Computed values

Within vdW-DF3-opt2, the (10-10) surface of KAg2 [P63/mmc] (14.9 Å film) is found to have a density of states within about 0.2 eV of the Fermi level of 0.308 states/eV per atom.
iron copper selenide (FeCu₄Se₄) [I4̄2m] was studied in r2SCAN, where its net moment equals 0.44 μB per atom.
The (11-20) surface of KCrSeTe [R3m] (7.9 Å film) was studied in PBEsol+DMFT, where its largest lasting moment of a d shell in the paramagnet equals 3.455 μB and its largest instantaneous moment of a d shell equals 3.655 μB.
Within r2SCAN+rVV10, P substituting for O (site 6 of 6) in Ca2LaNbO6 [Pc] (1 in 24) is found to have a calculated gap between filled and empty levels of 0.984 eV.
Within r2SCAN+rVV10, Mo substituting for Si (site 3 of 3) in open-framework Si (Si24) [Cmcm] (1 in 36) is found to have a calculated widest gap near the Fermi level of 0.439 eV and a calculated gap between filled and empty levels of 0.439 eV. Measurements on undoped Si (orthorhombic o-Si24 (CAS zeolite type), Cmcm) find a band gap of 1.3 eV (quasidirect, approximate).
Within r2SCAN+SOC, a (110)-oriented intermetallic Sc₅SnBi₄ surface [I4/m] (d_slab = 6.6 Å) is found to have a work function of 4.29 eV.
Y₄SiAs₂Se [I4̄m2] was studied in r2SCAN, where its lattice constant a equals 5.818 Å, its lattice constant c equals 11.64 Å, its density equals 5.160 g/cm³, its mean distance to the nearest neighbour equals 2.888 Å and its shortest distance between two atoms equals 2.867 Å.
Within HSE06, a (110)-oriented surface of indium gallium aluminum antimonide (InGaAlSb₃) [Amm2] (d_slab = 8.2 Å) (remark: doubtful: the cells may differ in a second way, such as a distortion that only some of them made, so their differences needn't come from the stated change) is found to have a work function of 4.40 eV.
A neutral Ni-on-Au antisite in Ni3AuO [Pm-3m] (35-atom cell, from the pure elements) was studied in PBEsol, where its defect formation energy equals 1.03 eV.
Within r2SCAN, Cs₂ThH₂S₄ [P1̄] is found to have an energy of formation of -1.41 eV per atom.
Mn2Fe3 [C2/m] was studied in PBEsol, where its volume equals 10.2 Å³ per atom.
a (110)-oriented intermetallic Sc₄PdIn₃ surface [P4/mmm] (d_slab = 9.3 Å) was studied in PBEsol, where its density of states within about 0.2 eV of the Fermi level equals 0.860 states/eV per atom.